DFT results

Task: estimate the r²SCAN result for the tetragonal CaY₄Pt₅(101) surface (P4/mmm) (13.5 Å film).
Answer: density of states within about 0.2 eV of the Fermi energy 0.545 states/eV per atom

Q: What does HSE give for the tetragonal Zr₄NiBi₂(101) surface (I4/mcm) (9.2 Å film)?
A: The workfunction is 3.46 eV.

Task: estimate the SCAN+rVV10 result for rhombohedral Sb₂Se₂Te (R-3m).
Answer: calculated maximum bandgap in the neighbourhood of the Fermi energy 0.434 eV and calculated E_gap (HOMO-LUMO) 0.434 eV

Q: What does PBEsol+D3(BJ) give for the tetragonal ordered LaIn₀.₅Ga₀.₅(110) surface (P4/mmm) (10.7 Å film)?
A: The workfunction is 2.97 eV.

Q: What does GGA-PBEsol give for a bismuth-on-barium substitution in Ruddlesden-Popper Ba₂ZrO₄ (I4/mmm) (1 in 10) (remark: doubtful: the result may have an error that comes from the set-up or the analysis)?
A: The average nearest-neighbor distance at the 9-coordinate dopant site is 2.969 Å.

Task: estimate the TASK result for the tetragonal Rb₂MgCl₂Br₂(100) surface (I4/mmm) (12.5 Å film) (remark: doubtful: the result may have an error that comes from the set-up or the analysis).
Answer: calculated E_gap 5.85 eV

Task: estimate the MACE-MPA-0 (machine-learned potential) result for Mn2Se3 (R-3).
Answer: bulk modulus B0 34 GPa

Task: estimate the GGA-PBEsol result for a neutral Mg interstitial in Mg3Y3RhPd2 (P31m) (27-atom cell, from the pure elements).
Answer: formation enthalpy 2.76 eV

Task: estimate the r²SCAN+D3(BJ) result for the (010) surface of Al2Si2O7 (C2/m) (12.2 Å film).
Answer: EA 2.47 eV

Q: What does optB86b-vdW give for the rhombohedral CuIrS₂(11-20) surface (R-3m) (3.6 Å film)?
A: The workfunction is 4.92 eV.

Task: estimate the vdW-DF3-opt1 result for a bromine-on-selenium substitution (site 6 of 6) in trigonal HfZrPtSe₆ (P3m1) (1 in 24).
Answer: calculated maximum bandgap in the neighbourhood of the Fermi energy 0.311 eV and calculated E_gap (HOMO-LUMO) 0.000 eV

Task: estimate the r²SCAN result for Cl substituting for O in cubic BaFeO3 (Pm-3m) (1 in 24).
Answer: density of states within about 0.4 eV of the Fermi energy 0.110 states/eV per atom, degree of spin polarisation around EF 42.02 %, net spin magnetization integrated over the cell 33 Bohr magnetons and largest atomic spin magnetic moment 3.538 Bohr magnetons